With PBEsol, we obtain for Fe6PtCo in P4/mmm, no. 123 (-3% biaxial strain in the (110) plane) a lattice parameter a of 4.074 Å, a cell parameter along the c axis of 5.586 Å, a theoretical density of 10.58 g/cm3, an average nearest-neighbour interatomic distance of 2.449 Å, a distance from cobalt to the closest atom in its first coordination shell of 2.429 Å and a maximum distance from Co to its first-shell neighbors of 2.429 Å. With PBE+D3(BJ), we obtain for Sn3ZnO4 in Pmm2, no. 25 (+1% biaxial strain in the (001) plane) a lattice parameter a of 3.850 Å, a cell parameter along the b axis of 7.844 Å, a cell parameter along the c axis of 4.663 Å, a theoretical density of 5.725 g/cm3, an average nearest-neighbour interatomic distance of 2.129 Å and a distance from oxygen to the closest atom in its first coordination shell of 2.005 Å. Calculations on Ba3CrAsSb2 in Cmce, no. 64 with PBE yield a lattice parameter a of 20.93 Å, a cell parameter along the b axis of 7.188 Å and a cell parameter along the c axis of 13.76 Å. Calculations on Mn3Fe3SnGe in P-6m2, no. 187 (at 2.5 GPa) with PBEsol yield a lattice parameter a of 5.207 Å, a cell parameter along the c axis of 4.137 Å, a theoretical density of 8.952 g/cm3, an average nearest-neighbour interatomic distance of 2.478 Å, a distance from germanium to the closest atom in its first coordination shell of 2.593 Å and a maximum distance from Ge to its first-shell neighbors of 2.607 Å. When unstrained MnCl2 (scacchite, R-3m) is measured, the density is 2.977 g/cm³ (given as specific gravity). Calculations on MnCl2 in C2/m, no. 12 (-1% uniaxial strain along [100]) with rev-vdW-DF2 yield a lattice parameter a of 6.244 Å, a cell parameter along the b axis of 3.658 Å, a cell parameter along the c axis of 5.790 Å, a theoretical density of 3.160 g/cm3, an average nearest-neighbour interatomic distance of 2.518 Å and a distance from chlorine to the closest atom in its first coordination shell of 2.518 Å. With PBEsol, we obtain for PtNiGeSi in Pm, no. 6 (at 7.5 GPa) a lattice parameter a of 5.388 Å, a cell parameter along the b axis of 3.449 Å, a cell parameter along the c axis of 5.789 Å, a theoretical density of 10.95 g/cm3 and an average nearest-neighbour interatomic distance of 2.330 Å. Calculations on Ag3Cu3Sn2 in Pm, no. 6 with LDA yield a lattice parameter a of 4.936 Å, a cell parameter along the b axis of 4.467 Å, a cell parameter along the c axis of 5.644 Å, a theoretical density of 10.03 g/cm3, an average nearest-neighbour interatomic distance of 2.707 Å and a conventional unit cell angle β of 91.14 deg. Calculations on Mg4HfSiO8 in C2/m, no. 12 (at 4 GPa) with r2SCAN yield a lattice parameter a of 10.23 Å, a cell parameter along the b axis of 5.854 Å, a cell parameter along the c axis of 5.926 Å, a theoretical density of 4.941 g/cm3, an average nearest-neighbour interatomic distance of 1.884 Å and a distance from silicon to the closest atom in its first coordination shell of 1.779 Å.